compound	space group	case	method	remark	result
La2MgTe5Zn	Cmc2_1	gadolinium substituting for lanthanum, site 4a at 0 0.13 0.38, in the growth that favours it most	r2SCAN+rVV10 with HSE06 band edges	-	formation energy with Fermi level at valence band top (charge 0) 0.22 eV
AsCd2Na3O6	C2/m	lithium substituting for cadmium, in the growth that favours it most	r2SCAN with HSE06 band edges	further charges may be stable	formation energy with Fermi level at valence band top (charge 0) 0.99 eV
MoNb2O8	P1	thulium substituting for niobium, site 1a at 0.37 0.13 0.26, in the growth that favours it most	r2SCAN with HSE06 band edges	-	formation energy with Fermi level at valence band top (charge +2) 1.95 eV; formation energy with Fermi level at valence band top (charge +1) 2.45 eV; formation energy with Fermi level at valence band top (charge -2) 6.58 eV
Cd4S3Se	R3m	selenium interstitial, in the growth that favours it most	r2SCAN+rVV10 with HSE06 band edges	-	formation energy with Fermi level at valence band top (charge +1) 1.38 eV
O12Sc6W	R-3	scandium interstitial, in the growth that favours it most	r2SCAN with HSE06 band edges	further charges may be stable	formation energy with Fermi level at valence band top (charge +1) 1.06 eV
zircon-type LuO4V	I4_1/amd	lutetium interstitial, in the growth that favours it most	r2SCAN with HSE06 band edges	further charges may be stable	formation energy with Fermi level at valence band top (charge +1) 0.45 eV
AlInN2	Pmc2_1	nitrogen interstitial, in equilibrium with the phases into which the crystal would decompose	r2SCAN with HSE06 band edges	further charges may be stable	formation energy with Fermi level at valence band top (charge +3) 1.08 eV
high-temperature B3H12Y	-	yttrium interstitial, in equilibrium with the phases into which the crystal would decompose	r2SCAN with HSE06 band edges	further charges may be stable	formation energy with Fermi level at valence band top (charge +1) -0.32 eV
O9Ta2Te2	P2_1/c	oxygen interstitial, in the growth that favours it most	r2SCAN with HSE06 band edges	further charges may be stable	formation energy with Fermi level at valence band top (charge +2) -1.07 eV; formation energy with Fermi level at valence band top (charge +1) 0.75 eV
cubic perovskite O3SrTi	-	nickel substituting for strontium, in the growth that favours it most	r2SCAN with HSE06 band edges	The perfect crystal gains by a distortion that a defect or a carrier set off in another calculation, so it is probably unstable at 0 K, and these numbers are for the undistorted form	formation energy with Fermi level at valence band top (charge +2) -0.77 eV; formation energy with Fermi level at valence band top (charge +1) -0.04 eV
orthorhombic Ba2O4Si	Pnma	chlorine substituting for oxygen, site 4c at 0.19 0.25 0.43, in the growth that favours it most	r2SCAN with HSE06 band edges	further charges may be stable	formation energy with Fermi level at valence band top (charge +1) -1.31 eV
Ag2O3	Fdd2	silver interstitial, in equilibrium with the phases into which the crystal would decompose	r2SCAN with HSE06 band edges	-	formation energy with Fermi level at valence band top (charge +4) -0.96 eV; formation energy with Fermi level at valence band top (charge +1) 0.07 eV
F6TiZn	R-3	aluminum substituting for titanium, in the growth that favours it most	r2SCAN with HSE06 band edges	further charges may be stable	formation energy with Fermi level at valence band top (charge 0) 1.35 eV; formation energy with Fermi level at valence band top (charge -1) 3.69 eV
O2RbY	R-3m	oxygen interstitial, in the growth that favours it most	r2SCAN with HSE06 band edges	further charges may be stable	formation energy with Fermi level at valence band top (charge +2) 1.37 eV; formation energy with Fermi level at valence band top (charge +1) 1.07 eV
calcite-type BInO3	-	carbon substituting for oxygen, in the growth that favours it most	r2SCAN with HSE06 band edges	further charges may be stable	formation energy with Fermi level at valence band top (charge +4) -2.96 eV; formation energy with Fermi level at valence band top (charge +3) -1.52 eV; formation energy with Fermi level at valence band top (charge +2) -0.36 eV
brookite O2Ti	Pbca	sulfur substituting for oxygen, site 8c at 0.18 0.51 0.35, in the growth that favours it most	r2SCAN with HSE06 band edges	further charges may be stable	formation energy with Fermi level at valence band top (charge +1) 0.31 eV; formation energy with Fermi level at valence band top (charge 0) 2.10 eV
O6Sr2TaY	P2_1/c	tungsten substituting for tantalum, in the growth that favours it most	r2SCAN with HSE06 band edges	further charges may be stable	formation energy with Fermi level at valence band top (charge +1) -3.69 eV; formation energy with Fermi level at valence band top (charge 0) 0.52 eV; formation energy with Fermi level at valence band top (charge -1) 5.22 eV; formation energy with Fermi level at valence band top (charge -2) 10.44 eV; formation energy with Fermi level at valence band top (charge -3) 16.89 eV
Au2O10Se3	Cmc2_1	potassium substituting for gold, in equilibrium with the phases into which the crystal would decompose	r2SCAN+rVV10 with HSE06 band edges	further charges may be stable	formation energy with Fermi level at valence band top (charge +1) 3.36 eV; formation energy with Fermi level at valence band top (charge -1) 5.42 eV; formation energy with Fermi level at valence band top (charge -2) 7.30 eV
LuNbO4	P2/c	niobium interstitial, in the growth that favours it most	r2SCAN with HSE06 band edges	-	formation energy with Fermi level at valence band top (charge -1) 7.45 eV
CdO4Zn3	Pmn2_1	zinc interstitial, in the growth that favours it most	r2SCAN with HSE06 band edges	further charges may be stable	formation energy with Fermi level at valence band top (charge +2) -1.60 eV; formation energy with Fermi level at valence band top (charge +1) 0.30 eV
CsNaO3Ti	Cmcm	niobium substituting for titanium, in the growth that favours it most	r2SCAN with HSE06 band edges	further charges may be stable	formation energy with Fermi level at valence band top (charge +1) -3.30 eV; formation energy with Fermi level at valence band top (charge 0) 0.92 eV
GaIn3O6	R-3	antisite gallium on the indium sublattice, in the growth that favours it most	r2SCAN with HSE06 band edges	-	formation energy with Fermi level at valence band top (charge +1) -0.16 eV; formation energy with Fermi level at valence band top (charge 0) 0.57 eV
O4VY	Cmcm	neodymium substituting for yttrium, in the growth that favours it most	r2SCAN with HSE06 band edges	further charges may be stable	formation energy with Fermi level at valence band top (charge 0) 0.83 eV
Cd4ZnSe5	R3m	interstitial Cd, in the growth that favours it most	r2SCAN+rVV10 with HSE06 band edges	further charges may be stable	formation energy with Fermi level at valence band top (charge +2) -1.22 eV; formation energy with Fermi level at valence band top (charge +1) 0.29 eV; formation energy with Fermi level at valence band top (charge 0) 1.84 eV
AuF4Li	C2/c	interstitial copper, in the growth that favours it most	r2SCAN with HSE06 band edges	-	formation energy with Fermi level at valence band top (charge +1) -0.17 eV
As2Se2Te	C2/m	selenium-site vacancy, site 4i at 0.14 0 0.97, in the growth that favours it most	r2SCAN+rVV10 with HSE06 band edges	further charges may be stable	formation energy with Fermi level at valence band top (charge +2) 0.28 eV; formation energy with Fermi level at valence band top (charge +1) 0.85 eV; formation energy with Fermi level at valence band top (charge 0) 1.18 eV
zircon-type AsO4Sc	-	antisite scandium on the arsenic sublattice, in the growth that favours it most	r2SCAN with HSE06 band edges	-	formation energy with Fermi level at valence band top (charge +3) 0.17 eV
AsCuMg	P4/nmm	magnesium interstitial, in the growth that favours it most	r2SCAN with HSE06 band edges	further charges may be stable	formation energy with Fermi level at valence band top (charge +2) 2.61 eV; formation energy with Fermi level at valence band top (charge +1) 2.79 eV; formation energy with Fermi level at valence band top (charge 0) 3.01 eV
AlAs8In7	F-43m	indium interstitial, in the growth that favours it most	r2SCAN+rVV10 with HSE06 band edges	further charges may be stable	formation energy with Fermi level at valence band top (charge +3) 0.76 eV; formation energy with Fermi level at valence band top (charge +2) 1.23 eV; formation energy with Fermi level at valence band top (charge +1) 1.79 eV; formation energy with Fermi level at valence band top (charge 0) 2.48 eV
GeHfO4	I4_1/a	niobium substituting for hafnium, in the growth that favours it most	r2SCAN with HSE06 band edges	-	formation energy with Fermi level at valence band top (charge +1) -2.84 eV; formation energy with Fermi level at valence band top (charge 0) 0.82 eV; formation energy with Fermi level at valence band top (charge -1) 5.98 eV
BaCu2O2	I41/amd	Cl on O's site, in the growth that favours it most	r2SCAN with HSE06 band edges	-	formation energy with Fermi level at valence band top (charge +1) 1.22 eV
wolframite-type O4ScTa	-	tungsten substituting for tantalum, in the growth that favours it most	r2SCAN with HSE06 band edges	-	formation energy with Fermi level at valence band top (charge +1) -3.65 eV; formation energy with Fermi level at valence band top (charge 0) 0.55 eV; formation energy with Fermi level at valence band top (charge -1) 5.21 eV; formation energy with Fermi level at valence band top (charge -2) 10.30 eV; formation energy with Fermi level at valence band top (charge -3) 15.43 eV